At the TM level, a neutral Ti vacancy defect (15-fold site) in orthorhombic Ti$_4$N (Cmmm) (30-atom host supercell, Ti-rich regime) (remark: doubtful: it includes the strain energy of another functional's geometry) shows an energy of formation of 4.27 eV.